{"formula": "BaY2Se4", "sg": "Pnma", "xc": "r2SCAN+rVV10", "linear strain along a (%) per 1% increase in volume": 0.42, "percent change in lattice parameter b per 1% change in volume": 0.30, "percent change in lattice parameter c per 1% change in volume": 0.28}